formula; space group; system; method; E_vac − E_CBM [eV]
Ga4NP2As; Cm, #8; (010) facet, 5.6 Å film; HSE12; 4.37
gallium aluminum selenide (GaAlSe3); -; neutral Al on the Ga site (Al(Ga)) in a sheet, 60-atom cell; r2SCAN meta-GGA; 3.92